Crystal  Space group  Functional  Remark  Enthalpy of formation [eV/atom]  experimental value
NiAg2  Immm, #71  DFT (PBE)  doubtful: it includes the strain energy of another functional's geometry  0.25  -
Cd3Zn3C2Se2  Cmm2, #35  DFT-LDA  doubtful: it includes the strain energy of another functional's geometry  0.47  -
Ca3Fe2O5  Immm  PBE+U  -  -2.53  -
Sb2Te3 (diantimony tritelluride)  R-3m, #166  r2SCAN+rVV10  doubtful: it includes the strain energy of another functional's geometry  -0.13  formation enthalpy -56.5 kJ/mol (rhombohedral, 298 K)
LiRhPdBi  F-43m, #216  PET-OMAD-S (machine-learned potential)  -  -0.32  -
MgBNi3  Pm-3m, #221  revTPSS  -  -0.21  -
Bi2Si3O9  P63/m  PBE+D3  -  -2.16  -
SbGaAs2  R3m  MACE-MPA-0 (machine-learned potential)  -  0.00  -
KCoMnO4  Pmmn  PBE+U  -  -1.79  -
KScHf2O6  Amm2, #38  DFT (PBE)  -  -3.14  -
Sn3Ge5  P-43m  DFT (PBE)  doubtful: it includes the strain energy of another functional's geometry  0.05  -
Si7C4Ge3  R3m  DFT-LDA  -  0.20  -